initially bare Si(100), with buckled dimers (p(2×2)), then modified (added HBr: 0.8 per nm²), recoil ejection of H from the surface, kick along the outward normal to the H atom, which has 1 H-Si bond to the surface and lies 0.63 Å below the highest atom, 1.18 nm² cell at 0 K; r2SCAN+rVV10 on r2SCAN geometries (remark: the same calculation in r2SCAN missed its lab check on differences between elements' cohesive energies); frozen-atom removal energy (to take neutral H far away with every atom frozen) 3.50 eV
reconstructed OH-terminated amorphous Al2O3 after addition of HF at 0.9 per nm², recoil ejection of AlF(OH) from the surface, kick along the outward normal to the group AlF(OH) as a whole, which has 2 Al-O bonds to the surface and whose Al lies 2.05 Å below the highest atom, 1.11 nm² cell at 0 K; DFT-r2SCAN (remark: not checked against measurements; a learned potential made the glass); frozen-atom removal energy (to take neutral AlF(OH) far away with every atom frozen) 8.55 eV
chlorinated monoclinic HfO2(-111) with 2.3 terminal Cl per nm² and 6.9 bridging Cl per nm², recoil ejection of O from the surface, kick 25° from the outward normal at a random open azimuth to the O atom, which has 3 O-Hf bonds to the surface and lies 2.20 Å below the highest atom, 1.31 nm² cell at 0 K; DFT-r2SCAN (remark: not checked against measurements); frozen-atom removal energy (to take neutral O far away with every atom frozen) 9.23 eV